1. orthorhombic Ta13Mo3 in No. 38, neutral Mo monovacancy (next to 1 Mo and 7 Ta), cell size N_atoms = 32: HSE D(E) averaged from about 0.4 eV below to about 0.4 eV above EF 0.922 states/eV per atom
2. Ti2Nb5Mo in I4/mmm, Hf substituting for Nb (14-fold site), 1 in 20: GGA-PBEsol D(E) averaged from about 0.4 eV below to about 0.4 eV above EF 1.442 states/eV per atom